First-principles data

We ran transition-state theory on optB88-vdW//r2SCAN+rVV10 (no better than guessing on published processes) on the initial uptake of tetrakis(dimethylamido)hafnium after the inhibitor (dimethylamino)trimethylsilane (100 Pa; a full layer wherever it stays) on Si0.5Ge0.5(100)-(2×1), with one H on each dimer atom versus amorphous HfO2 with 6.7 OH per nm² (gas-phase precursor at a pressure of 10 Pa) (remark: r2SCAN+rVV10 missed its lab check on sticking probabilities; first steps on ideal surfaces, not a film's selectivity; one patch of a glass that a learned potential made; the limits are for a further step that takes 1 s or no time; this approach missed its lab check on selectivity; uptake on H-terminated SiGe may be too low; uptake on HfO2 is rough) and found that its lower limit of [log10 R_uptake(H-terminated SiGe) − log10 R_uptake(HfO2)] at 150 °C is 0.5, its lower limit of [log10 R_uptake(H-terminated SiGe) − log10 R_uptake(HfO2)] at 250 °C is 1.4, its upper bound on the difference in log10 uptake rate at 150 °C (H-terminated SiGe minus HfO2) is 13.4 and its upper bound on the difference in log10 uptake rate at 250 °C (H-terminated SiGe minus HfO2) is 11.6.